| Crystal | Symmetry | Functional | Result |
|---|---|---|---|
| monoclinic Y3Ga2Si2 | C2/m | DFT (r2SCAN) | CIELAB lightness 72; color coordinate a* 2; b* -2; chroma C* 3 |
| B-niobium(V) oxide | C2/c | DFT (r2SCAN) | first-order pressure coefficient of the electronic gap 27.4 meV/GPa; theoretical bandgap volume deformation potential αV -3.04 eV; theoretical dE_g^dir/d ln V -2.27 eV; B 111 GPa |
| tetragonal ScZrIn2 | P4/mmm | DFT (r2SCAN) | Re(ε) at 633 nm 5.1; absorptive part ε2 of the complex permittivity for 633 nm light 17 |
| monoclinic La3YRu2 | C2/m | DFT (r2SCAN) | worst-axis resistivity scaling figure of merit ρ0 × λ 43.3 ×10⁻¹⁶ Ω m² |
| C7H4N2O2S2 | P21/c | r2SCAN+SOC | spin splitting ΔEVB 0.00 meV; coefficient α of the SOC-induced valence-band spin splitting 0.00 eV Å; conduction band spin-splitting energy 0.00 meV; SOC-induced spin-splitting parameter α (conduction band) 0.00 eV Å |
| cubic Ir2CuGa | Fm-3m | DFT (r2SCAN) | DOS at EF with SOC 1.00 per eV per atom |
| Tl2Cr2TeS6 | C2/m | DFT (r2SCAN) | thallium electric field gradient (Vzz) -12.1 ×10²¹ V/m²; asymmetry parameter of the electric field gradient at Tl 0.06; chromium electric field gradient (Vzz) 0.32 ×10²¹ V/m²; asymmetry parameter of the electric field gradient at Cr 0.13; Cr quadrupolar coupling magnitude 1.14 MHz; highest Cr NQR frequency 0.574 MHz |
| monoclinic CH8CuN2O5P2 | C2/c | r2SCAN+rVV10 | elastic stiffness C44 7.3 GPa; elastic stiffness C55 19.0 GPa; elastic stiffness C66 4.4 GPa; elastic stiffness C15 1.0 GPa; elastic stiffness C25 -3.4 GPa; elastic stiffness C35 10.9 GPa |